Q: What does r²SCAN ΔSCF on r²SCAN+rVV10 geometries give for a C atom (in C10H9Ru; bonded to H and 2 C, and to Ru of the surface) of reacted RuCp2 (split into C10H9Ru (on Al and Ru) and H (on Ru)) on pristine RuAl (110) facet (coverage 1.00 per nm²) (remark: not checked against measurements; other products may be lower)?
A: The core-level C 1s binding-energy shift (relative to C bonded to H, 2 C and Ru in gaseous RuCp2, after adding the adsorbate-free surface's work function) is -1.49 eV, the initial-state part of the C 1s shift (relative to C bonded to H, 2 C and Ru in gaseous RuCp2, after adding the adsorbate-free surface's work function) is 1.08 eV and the final-state (screening) part of the C 1s shift (relative to C bonded to H, 2 C and Ru in gaseous RuCp2, after adding the adsorbate-free surface's work function) is -2.57 eV.